Simulation summary

r²SCAN predicts that ice XI (H2O) has a maximum electromechanical coupling coefficient k_t² of 12.7 %, a maximum longitudinal piezoelectric strain coefficient of 11.7 pC/N, a maximum longitudinal piezoelectric stress coefficient of 0.29 C/m2, a largest thin-film transverse piezoelectric coefficient e31,f of 0.06 C/m2, a piezoelectric voltage coefficient g33 along the direction of its maximum of 389.9 mV m/N and a maximum energy harvesting figure of merit e31,f²/ε of 0.1 GPa.

r²SCAN gives Ba2BiVO6 (Cmc21) a maximum electromechanical coupling coefficient k_t² of 0.7 %, a maximum longitudinal piezoelectric strain coefficient of 3.9 pC/N, a maximum longitudinal piezoelectric stress coefficient of 0.34 C/m2, a largest thin-film transverse piezoelectric coefficient e31,f of 0.43 C/m2, a piezoelectric voltage coefficient g33 along the direction of its maximum of 34.0 mV m/N and a maximum energy harvesting figure of merit e31,f²/ε of 1.7 GPa.

r²SCAN predicts that Na2Sr2Ti4VSi2O16(PO4) (P1) has a maximum electromechanical coupling coefficient k_t² of 26.8 %, a maximum longitudinal piezoelectric stress coefficient of 7.15 C/m2, a largest thin-film transverse piezoelectric coefficient e31,f of 3.38 C/m2, a maximum energy harvesting figure of merit e31,f²/ε of 15.5 GPa, a hydrostatic piezoelectric strain constant of 29.1 pC/N and a max. thickness-shear k² of 20.0 %.

r²SCAN gives hexagonal CdTe a maximum electromechanical coupling coefficient k_t² of 0.1 %, a maximum longitudinal piezoelectric strain coefficient of 2.0 pC/N, a maximum longitudinal piezoelectric stress coefficient of 0.07 C/m2, a largest thin-film transverse piezoelectric coefficient e31,f of 0.10 C/m2, a piezoelectric voltage coefficient g33 along the direction of its maximum of 22.3 mV m/N and a maximum energy harvesting figure of merit e31,f²/ε of 0.1 GPa.

r²SCAN predicts that Li2GeO3 (Pna21) has a maximum electromechanical coupling coefficient k_t² of 5.3 %, a maximum longitudinal piezoelectric strain coefficient of 5.9 pC/N, a maximum longitudinal piezoelectric stress coefficient of 0.62 C/m2, a largest thin-film transverse piezoelectric coefficient e31,f of 0.55 C/m2, a piezoelectric voltage coefficient g33 along the direction of its maximum of 105.4 mV m/N and a maximum energy harvesting figure of merit e31,f²/ε of 5.2 GPa.

r²SCAN predicts that Na4Li3Mo3O12Cl (P-43n) has a maximum electromechanical coupling coefficient k_t² of 0.1 %, a maximum longitudinal piezoelectric strain coefficient of 1.4 pC/N, a maximum longitudinal piezoelectric stress coefficient of 0.04 C/m2, a largest thin-film transverse piezoelectric coefficient e31,f of 0.04 C/m2, a piezoelectric voltage coefficient g33 along the direction of its maximum of 35.9 mV m/N and a maximum energy harvesting figure of merit e31,f²/ε of 0.0 GPa.

r2SCAN+rVV10 gives ordered Sr0.5Ca0.5I0.5Br1.5 (P21) a maximum electromechanical coupling coefficient k_t² of 10.0 %, a maximum longitudinal piezoelectric strain coefficient of 15.5 pC/N, a maximum longitudinal piezoelectric stress coefficient of 0.63 C/m2, a largest thin-film transverse piezoelectric coefficient e31,f of 0.23 C/m2, a piezoelectric voltage coefficient g33 along the direction of its maximum of 155.3 mV m/N and a maximum energy harvesting figure of merit e31,f²/ε of 0.7 GPa.

r²SCAN predicts that AgAlGeSe4 (I-4) has a maximum electromechanical coupling coefficient k_t² of 0.5 %, a maximum longitudinal piezoelectric strain coefficient of 3.4 pC/N, a maximum longitudinal piezoelectric stress coefficient of 0.15 C/m2, a piezoelectric voltage coefficient g33 along the direction of its maximum of 43.0 mV m/N, a hydrostatic piezoelectric strain constant of 0.0 pC/N and a largest shear component of the piezoelectric tensor dij of 6.8 pC/N.

r²SCAN predicts that Na2S4O6·2H2O (C2) has a maximum electromechanical coupling coefficient k_t² of 4.7 %, a maximum longitudinal piezoelectric stress coefficient of 0.28 C/m2, a largest thin-film transverse piezoelectric coefficient e31,f of 0.22 C/m2, a maximum energy harvesting figure of merit e31,f²/ε of 0.9 GPa and a hydrostatic piezoelectric strain constant of 5.4 pC/N.

r²SCAN predicts that KMgBO3 (P213) has a maximum electromechanical coupling coefficient k_t² of 0.2 %, a maximum longitudinal piezoelectric strain coefficient of 1.7 pC/N, a maximum longitudinal piezoelectric stress coefficient of 0.10 C/m2, a largest thin-film transverse piezoelectric coefficient e31,f of 0.10 C/m2, a piezoelectric voltage coefficient g33 along the direction of its maximum of 33.2 mV m/N and a maximum energy harvesting figure of merit e31,f²/ε of 0.2 GPa.

r²SCAN gives Li2MgCl4 (Pna21) a maximum electromechanical coupling coefficient k_t² of 11.4 %, a maximum longitudinal piezoelectric strain coefficient of 20.1 pC/N, a maximum longitudinal piezoelectric stress coefficient of 0.34 C/m2, a largest thin-film transverse piezoelectric coefficient e31,f of 0.25 C/m2, a piezoelectric voltage coefficient g33 along the direction of its maximum of 421.0 mV m/N and a maximum energy harvesting figure of merit e31,f²/ε of 1.4 GPa.

r2SCAN+rVV10 predicts that Ga2Se2S (Imm2) has a maximum electromechanical coupling coefficient k_t² of 0.9 %, a maximum longitudinal piezoelectric strain coefficient of 4.1 pC/N, a maximum longitudinal piezoelectric stress coefficient of 0.25 C/m2, a piezoelectric voltage coefficient g33 along the direction of its maximum of 51.6 mV m/N, a hydrostatic piezoelectric strain constant of 1.8 pC/N and a largest shear component of the piezoelectric tensor dij of 10.0 pC/N.

r2SCAN+rVV10 gives KSbP2S6 (P21) a maximum electromechanical coupling coefficient k_t² of 5.1 %, a maximum longitudinal piezoelectric strain coefficient of 21.7 pC/N, a maximum longitudinal piezoelectric stress coefficient of 0.84 C/m2, a largest thin-film transverse piezoelectric coefficient e31,f of 0.60 C/m2, a piezoelectric voltage coefficient g33 along the direction of its maximum of 74.0 mV m/N and a maximum energy harvesting figure of merit e31,f²/ε of 1.7 GPa.

r2SCAN+rVV10 gives LiCaYN2 (P3m1) a maximum electromechanical coupling coefficient k_t² of 9.9 %, a maximum longitudinal piezoelectric strain coefficient of 22.0 pC/N, a maximum longitudinal piezoelectric stress coefficient of 1.31 C/m2, a largest thin-film transverse piezoelectric coefficient e31,f of 1.83 C/m2, a piezoelectric voltage coefficient g33 along the direction of its maximum of 139.0 mV m/N and a maximum energy harvesting figure of merit e31,f²/ε of 20.0 GPa.

r²SCAN gives K2AgNbO4 (Amm2) a maximum electromechanical coupling coefficient k_t² of 46.4 %, a maximum longitudinal piezoelectric strain coefficient of 135.2 pC/N, a maximum longitudinal piezoelectric stress coefficient of 4.93 C/m2, a largest thin-film transverse piezoelectric coefficient e31,f of 6.68 C/m2, a piezoelectric voltage coefficient g33 along the direction of its maximum of 127.5 mV m/N and a maximum energy harvesting figure of merit e31,f²/ε of 51.9 GPa.

r²SCAN gives TbInTa2O8 (P2) a maximum electromechanical coupling coefficient k_t² of 7.5 %, a maximum longitudinal piezoelectric stress coefficient of 1.67 C/m2, a largest thin-film transverse piezoelectric coefficient e31,f of 3.31 C/m2, a maximum energy harvesting figure of merit e31,f²/ε of 38.1 GPa, a hydrostatic piezoelectric strain constant of 3.1 pC/N and a lowest principal piezoelectric d coefficient (E ∥ polar axis) of -4.0 pC/N.

r2SCAN+rVV10 gives Cs2NaSbS4 (I-42m) a maximum electromechanical coupling coefficient k_t² of 8.4 %, a maximum longitudinal piezoelectric stress coefficient of 0.36 C/m2, a largest thin-film transverse piezoelectric coefficient e31,f of 0.60 C/m2, a maximum energy harvesting figure of merit e31,f²/ε of 5.1 GPa and a hydrostatic piezoelectric strain constant of 0.0 pC/N.

r²SCAN gives Sm3SbO7 (Amm2) a maximum electromechanical coupling coefficient k_t² of 30.4 %, a maximum longitudinal piezoelectric strain coefficient of 41.6 pC/N, a maximum longitudinal piezoelectric stress coefficient of 3.46 C/m2, a largest thin-film transverse piezoelectric coefficient e31,f of 3.03 C/m2, a piezoelectric voltage coefficient g33 along the direction of its maximum of 109.6 mV m/N and a maximum energy harvesting figure of merit e31,f²/ε of 27.7 GPa.

r²SCAN gives RbNaSiO3 (P21) a maximum electromechanical coupling coefficient k_t² of 2.8 %, a maximum longitudinal piezoelectric strain coefficient of 5.9 pC/N, a maximum longitudinal piezoelectric stress coefficient of 0.40 C/m2, a largest thin-film transverse piezoelectric coefficient e31,f of 0.84 C/m2, a piezoelectric voltage coefficient g33 along the direction of its maximum of 86.1 mV m/N and a maximum energy harvesting figure of merit e31,f²/ε of 9.0 GPa.

r²SCAN predicts that KDyTi2O6 (Pmc21) has a maximum electromechanical coupling coefficient k_t² of 25.1 %, a maximum longitudinal piezoelectric strain coefficient of 34.7 pC/N, a maximum longitudinal piezoelectric stress coefficient of 4.96 C/m2, a largest thin-film transverse piezoelectric coefficient e31,f of 3.42 C/m2, a piezoelectric voltage coefficient g33 along the direction of its maximum of 64.7 mV m/N and a maximum energy harvesting figure of merit e31,f²/ε of 21.0 GPa.

r2SCAN+rVV10 gives BaGa2SiS6 (P1) a maximum electromechanical coupling coefficient k_t² of 2.5 %, a maximum longitudinal piezoelectric strain coefficient of 12.9 pC/N, a maximum longitudinal piezoelectric stress coefficient of 0.49 C/m2, a piezoelectric voltage coefficient g33 along the direction of its maximum of 124.5 mV m/N, a hydrostatic piezoelectric strain constant of 5.0 pC/N and a largest shear component of the piezoelectric tensor dij of 22.4 pC/N.

r²SCAN gives Li2ZnTiO4 (I-4) a maximum electromechanical coupling coefficient k_t² of 1.6 %, a maximum longitudinal piezoelectric strain coefficient of 3.7 pC/N, a maximum longitudinal piezoelectric stress coefficient of 0.42 C/m2, a largest thin-film transverse piezoelectric coefficient e31,f of 0.41 C/m2, a piezoelectric voltage coefficient g33 along the direction of its maximum of 54.1 mV m/N and a maximum energy harvesting figure of merit e31,f²/ε of 2.3 GPa.

r²SCAN gives Ba4O3(O2) (I4mm) a maximum electromechanical coupling coefficient k_t² of 12.3 %, a maximum longitudinal piezoelectric strain coefficient of 19.5 pC/N, a maximum longitudinal piezoelectric stress coefficient of 1.37 C/m2, a largest thin-film transverse piezoelectric coefficient e31,f of 0.60 C/m2, a piezoelectric voltage coefficient g33 along the direction of its maximum of 105.9 mV m/N and a maximum energy harvesting figure of merit e31,f²/ε of 2.0 GPa.

r2SCAN+rVV10 gives BaZnO2 (P3121) a maximum electromechanical coupling coefficient k_t² of 3.4 %, a maximum longitudinal piezoelectric strain coefficient of 11.7 pC/N, a maximum longitudinal piezoelectric stress coefficient of 0.75 C/m2, a largest thin-film transverse piezoelectric coefficient e31,f of 1.18 C/m2, a piezoelectric voltage coefficient g33 along the direction of its maximum of 90.1 mV m/N and a maximum energy harvesting figure of merit e31,f²/ε of 12.0 GPa.

r²SCAN gives BaCO3 (P63mc) a maximum electromechanical coupling coefficient k_t² of 7.8 %, a maximum longitudinal piezoelectric strain coefficient of 10.2 pC/N, a maximum longitudinal piezoelectric stress coefficient of 0.49 C/m2, a piezoelectric voltage coefficient g33 along the direction of its maximum of 165.0 mV m/N, a hydrostatic piezoelectric strain constant of 9.7 pC/N and a largest shear component of the piezoelectric tensor dij of 8.3 pC/N.

r2SCAN+rVV10 predicts that Cs4MgGe3Cl12 (R3m) has a maximum electromechanical coupling coefficient k_t² of 20.9 %, a maximum longitudinal piezoelectric strain coefficient of 40.3 pC/N, a maximum longitudinal piezoelectric stress coefficient of 1.62 C/m2, a largest thin-film transverse piezoelectric coefficient e31,f of 0.56 C/m2, a piezoelectric voltage coefficient g33 along the direction of its maximum of 133.0 mV m/N and a maximum energy harvesting figure of merit e31,f²/ε of 1.1 GPa.

r2SCAN+rVV10 gives CsPbClF2 (I4mm) a maximum electromechanical coupling coefficient k_t² of 7.3 %, a maximum longitudinal piezoelectric strain coefficient of 28.5 pC/N, a maximum longitudinal piezoelectric stress coefficient of 0.70 C/m2, a piezoelectric voltage coefficient g33 along the direction of its maximum of 187.7 mV m/N, a hydrostatic piezoelectric strain constant of 4.7 pC/N and a largest shear component of the piezoelectric tensor dij of 71.6 pC/N.

r²SCAN gives LuCuS2 (R3m) a maximum electromechanical coupling coefficient k_t² of 2.1 %, a maximum longitudinal piezoelectric strain coefficient of 12.8 pC/N, a maximum longitudinal piezoelectric stress coefficient of 0.62 C/m2, a largest thin-film transverse piezoelectric coefficient e31,f of 0.85 C/m2, a piezoelectric voltage coefficient g33 along the direction of its maximum of 83.1 mV m/N and a maximum energy harvesting figure of merit e31,f²/ε of 4.4 GPa.

r²SCAN gives Pr4O4Se3 (Amm2) a maximum electromechanical coupling coefficient k_t² of 4.2 %, a maximum longitudinal piezoelectric stress coefficient of 1.04 C/m2, a largest thin-film transverse piezoelectric coefficient e31,f of 2.32 C/m2, a maximum energy harvesting figure of merit e31,f²/ε of 16.3 GPa, a hydrostatic piezoelectric strain constant of 0.6 pC/N and a lowest principal piezoelectric d coefficient (E ∥ polar axis) of -0.8 pC/N.

r²SCAN predicts that InGaN2 (Pna21) has a maximum electromechanical coupling coefficient k_t² of 3.0 %, a maximum longitudinal piezoelectric strain coefficient of 5.0 pC/N, a maximum longitudinal piezoelectric stress coefficient of 1.03 C/m2, a largest thin-film transverse piezoelectric coefficient e31,f of 0.90 C/m2, a piezoelectric voltage coefficient g33 along the direction of its maximum of 42.2 mV m/N and a maximum energy harvesting figure of merit e31,f²/ε of 7.0 GPa.

r2SCAN+rVV10 predicts that K5Ti3O6F5 (P21) has a maximum electromechanical coupling coefficient k_t² of 21.4 %, a maximum longitudinal piezoelectric strain coefficient of 49.3 pC/N, a maximum longitudinal piezoelectric stress coefficient of 2.04 C/m2, a largest thin-film transverse piezoelectric coefficient e31,f of 2.22 C/m2, a piezoelectric voltage coefficient g33 along the direction of its maximum of 180.1 mV m/N and a maximum energy harvesting figure of merit e31,f²/ε of 26.5 GPa.

r²SCAN predicts that defect chalcopyrite CdAl2S4 (I-4) has a maximum electromechanical coupling coefficient k_t² of 1.6 %, a maximum longitudinal piezoelectric strain coefficient of 4.9 pC/N, a maximum longitudinal piezoelectric stress coefficient of 0.31 C/m2, a largest thin-film transverse piezoelectric coefficient e31,f of 0.27 C/m2, a piezoelectric voltage coefficient g33 along the direction of its maximum of 70.8 mV m/N and a maximum energy harvesting figure of merit e31,f²/ε of 1.1 GPa.